{"compound": "YAgSnS3", "space_group": "Pnma, orthorhombic", "method": "r2SCAN shifted to the HSE06 gap", "RI at 589 nm (along a)": 3.41, "index of refraction along b at a wavelength of 589 nm": 3.33, "refractive index nc at 589 nm": 2.98}
{"compound": "InCrF3", "space_group": "C2/m, monoclinic", "method": "r2SCAN+U+rVV10 shifted to the HSE06 gap", "index of refraction along b at a wavelength of 589 nm": 2.43, "index of refraction at 589 nm for light polarized 17° from the c-axis": 1.88, "RI at 589 nm (vibration direction 51° from a)": 2.63}